Simulation summary

Q: What does HSE06 give for Sn2Te3 (Pnma)?
A: The calculated SOC-corrected band gap is 0.00 eV.

Task: estimate the HSE06 result for Sr2Cu4AuSb3 (P-4m2).
Answer: calculated SOC-corrected band gap 0.00 eV

Task: estimate the HSE06 result for trigonal La₃PTe₂ (P-3m1).
Answer: calculated SOC-corrected band gap 0.00 eV

Q: What does r2SCAN give for tetragonal MnPd₂Au (P4/mmm)?
A: The calculated SOC-corrected band gap is 0.00 eV.

Task: estimate the r2SCAN result for orthorhombic CaAu₃Al₂ (Pnma).
Answer: calculated SOC-corrected band gap 0.00 eV

Task: estimate the r2SCAN result for orthorhombic Au₄InSnBi₂ (Imma).
Answer: calculated SOC-corrected band gap 0.00 eV

Q: What does r2SCAN give for tetragonal AgSb₂As (P4mm)?
A: The calculated SOC-corrected band gap is 0.00 eV.

Task: estimate the r2SCAN result for BaIrAuGa2 (P4/mmm).
Answer: calculated SOC-corrected band gap 0.00 eV

Task: estimate the r²SCAN+rVV10 result for hexagonal BiNi₂Te₂ (P6₃/mmc).
Answer: calculated SOC-corrected band gap 0.00 eV

Task: estimate the r2SCAN result for hexagonal LaTaGe₃ (P6₃/mmc).
Answer: calculated SOC-corrected band gap 0.00 eV

Task: estimate the HSE06 result for tetragonal La₂PdPt₃As₄ (P-4m2).
Answer: calculated SOC-corrected band gap 0.00 eV

Q: What does r²SCAN+rVV10 give for tetragonal La₂SnSe (I4₁/amd)?
A: The calculated SOC-corrected band gap is 0.00 eV.